Computed values

crystal & symmetry & functional & resistivity × MFP, worst axis [×10⁻¹⁶ Ω m²] \\
\hline
monoclinic Ba$_{4}$Au$_{2}$Bi$_{5}$ intermetallic & P2/m & r2SCAN+rVV10 & 58.6 \\
Pd7InSn2 & I4/mmm & DFT-r2SCAN & 16.3 \\